First-principles data

Formula	Space group	System	Functional	Remark	Result	measured
TiW2	P-3m1	(11-20) surface, 6.7 Å film	PBEsol	-	work function 4.80 eV	-
Sn3SiO8	Cmmm	neutral O vacancy (next to 1 Si), 24-atom cell	HSE06+D3(BJ)	-	calculated widest gap near the Fermi level 2.989 eV; calculated gap between filled and empty levels 2.989 eV	-
wurtzite ZnS(10-10) surface	P63mc	9.8 Å film	HSE06@PBE	-	calculated band gap 3.46 eV	bulk ZnS (2H, P63mc): band gap = 3.91 eV (2 K, gap at Gamma)
BaZnAsF	P4/nmm	neutral Zn vacancy, 32-atom cell	r2SCAN+D4	doubtful: the moment doesn't fit the electron count, so bands are partly filled on this k-mesh	net spin moment of the cell 0.667 μB; largest spin moment on one atom 0.083 μB	-
tetragonal nickel boride Ni2B(101) surface	I4/mcm	8.1 Å film	PBE+rVV10L	-	work function 4.92 eV	-
bcc Fe	Im-3m	(111) surface, 12.1 Å film	PBEsol	doubtful	density of states within about 0.2 eV of the Fermi level 1.135 states/eV per atom	-
hexagonal ordered W0.5Mo0.5N	P63/mmc	-	PET-OMat-S (machine-learned potential)	-	volume 10.2 Å³ per atom	-
orthorhombic ordered In0.5Ga0.5P(110) surface	Pmn21	7.1 Å film	PET-OMAD-S (machine-learned potential)	-	surface energy 0.99 J/m²	-
monoclinic BiNbS2Se2	Pm	freestanding sheet, 2 layers	PBE+D3(BJ)	-	cleavage energy 0.43 J/m²	-
trigonal Ge2As2Te5	P-3m1	neutral tellurium-on-arsenic antisite defect, 36-atom cell, from the pure elements	LDA	doubtful: it includes the strain energy of another functional's geometry	formation energy 0.42 eV	-
MnP-type NiSi(001) surface	-	13.8 Å film	PBE	-	density of states within about 0.2 eV of the Fermi level 0.394 states/eV per atom	-
rhombohedral sodium bismuth fluoride NaBiF4	R-3m	substitutional zinc impurity at the bismuth site, 1 in 4	PET-OMat-S+D3(BJ) (machine-learned potential)	-	substitution energy 2.40 eV	-
orthorhombic P	Cmce	sulfur at a substitutional site, 1 in 24	r2SCAN+rVV10	-	density of states within about 0.4 eV of the Fermi level 0.141 states/eV per atom	-
monoclinic zinc tin oxide ZnSnO3	C2/m	-	PBE	doubtful	hole mass (harmonic mean over directions) 1.660 m_e	-
monoclinic sodium lanthanum zinc phosphide NaLaZn4P4	P2/m	-	PET-MAD-S 1.6 (machine-learned potential)	-	bulk modulus 66 GPa	-
rhombohedral SnGeSeTe	R3m	-	PBEsol	doubtful: the gap is so narrow that the bands may be inverted	electron effective mass 0.11 electron masses	-
cubic intermetallic YAl2	Fd-3m	neutral vacancy on the yttrium sublattice, 24-atom cell, Al-rich	PBEsol	-	formation energy 0.64 eV	-
monoclinic titanium tin selenide TiSnSe4	P21/m	freestanding sheet, 2 layers	PBE+D3(BJ)	-	cleavage energy 0.44 J/m²	-
BiSbS2Te	-	freestanding sheet	PBEsol	-	electron affinity 4.88 eV	-
monoclinic cesium rubidium potassium selenide CsRbK2Se6	Cm	-	PBE+D3(BJ)	doubtful: it includes the strain energy of another functional's geometry	energy of mixing from RbKSe3 and CsKSe3 in the P1 structure -4.756 meV/atom	-
LuGaO3	R3c	(11-20) surface, 8.1 Å film	PBE	-	ionization energy 6.32 eV	-
orthorhombic intermetallic IrCuAl2	Cmme	substitutional lead impurity at the aluminum site (12-fold site), 1 in 16	r2SCAN	-	density of states within about 0.4 eV of the Fermi level 0.138 states/eV per atom	-
RhCo2	Immm	(001) surface, 15.4 Å film	PBEsol	-	surface energy 2.66 J/m²	-
rhombohedral gallium aluminum oxide GaAlO3(0001) surface	R-3	17.9 Å film	WC	doubtful: it includes the strain energy of another functional's geometry	surface energy 1.34 J/m²	-
trigonal Si3C	P3m1	neutral vacancy on the silicon sublattice (site 1 of 9), 36-atom cell, C-rich	PET-MAD-S 1.6 (machine-learned potential)	-	formation energy -0.04 eV	-
beryllium aluminum boride BeAlB	-	thin (110)-oriented layer, about 9 Å thick	PBEsol	-	work function 4.63 eV	-
trigonal ZrTiS2Se2	P-3m1	neutral vacancy on the zirconium sublattice, 24-atom cell	LDA	-	density of states within about 0.4 eV of the Fermi level 0.516 states/eV per atom	-
D019 Ti3Sn	-	neutral vacancy on the tin sublattice, 24-atom cell	PBEsol	doubtful: the average over energy may be far from the value at the Fermi level itself, and can even change the other way	density of states within about 0.4 eV of the Fermi level 1.252 states/eV per atom	-
2H-SnS2	-	freestanding sheet, 4 layers	r2SCAN+D3(BJ)	-	calculated band gap 1.73 eV	SnS2 (P-3m1): band gap = 2.27 eV (monolayer)
tetragonal ordered Hf0.5Ti0.5N	P4/mmm	-	RPBE	doubtful: it includes the strain energy of another functional's geometry	formation energy -1.50 eV per atom	-
Zr3GeO8	P2/m	-	PBEsol	-	formation energy -3.02 eV per atom	-
trigonal Sr3Ga3Si2TaO14	P321	-	HSE06@PBE	-	calculated widest gap near the Fermi level 5.935 eV; calculated gap between filled and empty levels 5.935 eV	-